Compound; Case; Functional; Remark; Result
elementary step SiClI2* + * → SiI2* + Cl* on Mo5Si3(110) with Si termination; -; r2SCAN+rVV10//rev-vdW-DF2; not checked against measurements; ΔEr (each adsorbed species calculated separately) -0.90 eV
a-GaZnO (Ga:Zn = 1:2); "Zn atom (neighbours O at 1.89, 1.89, 2.13 and 2.14 Å; nearest metal Zn at 2.73 Å; 3.43 Å from the defect) at an O vacancy (charge +2; the missing O was bonded to 3 Zn; nearest metals Zn at 1.8 Å, Zn at 1.9 Å, Ga at 3.0 Å, Ga at 3.1 Å and Ga at 3.2 Å)"; r2SCAN ΔSCF; "not checked against measurements; a learned potential made the glass; includes a lasting rearrangement of the glass; without the cell's charged background, about 0.2 eV higher per unit of positive charge"; ΔBE(Zn 2p) relative to the Zn mean in the defect-free film 0.30 eV
extra O atom at an interstitial site near the amorphous La2O3/amorphous SiO2 interface; 1.8 Å into the amorphous La2O3 from interface 1, bonded to 4 La at charge +2, bonded to 4 La at charge -2; r²SCAN; "one site in one model; shallow levels aren't counted; includes a wider rearrangement of the stack; the defect moves or rebonds away from this site; its depth differs with its charge"; "thermodynamically stable charge state with EF at the valence band maximum of amorphous La2O3 2 e; equilibrium defect charge in the n-type limit, EF = EC of amorphous La2O3 -2 e"
reaction Rh(acac)(cod)* → Rh(cod)* + acac* on Rh(111) precovered with 2.5 CH3 per nm²; 1.57 nm² cell, acac: acetylacetonate, cod: 1,5-cyclooctadiene; harmonic transition-state theory on rev-vdW-DF2; "this method missed its lab check on clean surfaces' barriers; the layer rearranges into a higher form than its reference, and a lower one may exist; the search may have missed a lower arrangement of the layer; DFT didn't follow the whole path; may be too fast, as any rise to the separated fragments isn't counted"; "log10 of the forward rate constant in s⁻¹ at 200 °C 8.3; log10 of the forward rate constant in s⁻¹ at 300 °C 9.2; log10 of the forward rate constant in s⁻¹ at 400 °C 9.9"